Calculated properties

With optB88-vdW, we obtain for AsBiGe2Te5 (Cm) (remark: doubtful) a calculated band gap of 0.15 eV.

With DFT (LDA), we obtain for Ge3SiTi4Zr4 (I4mm) a DOS within ~0.4 eV of E_F of 0.842 states/eV per atom.